Calculated properties

Compound  Method  Remark  Formation energy E_f [eV per atom]
amorphous Si59Y34Al7 oxide  r2SCAN meta-GGA  a learned potential made the glass  -3.230
amorphous Al–Si–Sr–O (23.3 at.% Al, 11.9 at.% Si, 3.1 at.% Sr and 61.8 at.% O)  r2SCAN meta-GGA  a learned potential made the glass  -3.080
amorphous Ge34Te66  r2SCAN+D3  a learned potential made the glass  0.052
amorphous Si–Al–O (23.9 at.% Si, 11.3 at.% Al and 64.8 at.% O)  r2SCAN meta-GGA  a learned potential made the glass  -2.948
amorphous GaAsSe (atomic ratio Ga:As:Se = 14:21:65)  r2SCAN+D3  a learned potential made the glass  -0.208
amorphous GeAsSeS (atomic ratio Ge:As:Se:S = 12:29:20.1:38.9)  r2SCAN+D3  a learned potential made the glass  -0.126
amorphous Al54Mg28Ti10Si8 oxide  r2SCAN meta-GGA  a learned potential made the glass  -3.061
amorphous Si54Sr37Y9 oxynitride with 39% N  r2SCAN meta-GGA  a learned potential made the glass  -2.404
amorphous Si–Y–O–N (35.1 at.% Si, 2.2 at.% Y, 40.7 at.% O and 21.9 at.% N)  r2SCAN meta-GGA  a learned potential made the glass  -2.199
amorphous As41Ga9Si8Te42  r2SCAN+D3  a learned potential made the glass  0.009
amorphous Si52La48 oxide  r2SCAN meta-GGA  a learned potential made the glass  -3.348
amorphous SiAsSbS (atomic ratio Si:As:Sb:S = 9:14:10:67)  r2SCAN+D3  a learned potential made the glass  -0.239
amorphous Si–Al–O–N (30.1 at.% Si, 8.5 at.% Al, 38.7 at.% O and 22.7 at.% N)  r2SCAN meta-GGA  a learned potential made the glass  -2.163
amorphous GaGeSe (atomic ratio Ga:Ge:Se = 12:5:83)  r2SCAN+D3  a learned potential made the glass  -0.137
amorphous GeSiSe (atomic ratio Ge:Si:Se = 32:7:61)  r2SCAN+D3  a learned potential made the glass  -0.226
amorphous As37Ge20Se29.2Te13.8  r2SCAN+D3  a learned potential made the glass  -0.007
amorphous Si–Al–Ta–O (23.7 at.% Si, 6.8 at.% Al, 3.4 at.% Ta and 66.1 at.% O)  r2SCAN meta-GGA  a learned potential made the glass  -2.940
amorphous Si58Sr28Al8Ti6 oxide  r2SCAN meta-GGA  a learned potential made the glass  -3.081
amorphous Ge15Si14Sb9Se37.8S24.2  r2SCAN+D3  a learned potential made the glass  -0.336
amorphous GeTeSe (atomic ratio Ge:Te:Se = 37:18.9:44.1)  r2SCAN+D3  a learned potential made the glass  -0.112
amorphous GeSeS (atomic ratio Ge:Se:S = 21:22.1:56.9)  r2SCAN+D3  a learned potential made the glass  -0.135
amorphous Si–Al–La–O (22.4 at.% Si, 9.9 at.% Al, 3.2 at.% La and 64.5 at.% O)  r2SCAN meta-GGA  a learned potential made the glass  -3.032
amorphous Si15Ga10Se75  r2SCAN+D3  a learned potential made the glass  -0.282
amorphous Si–La–O (18.5 at.% Si, 17.8 at.% La and 63.7 at.% O)  r2SCAN meta-GGA  a learned potential made the glass  -3.355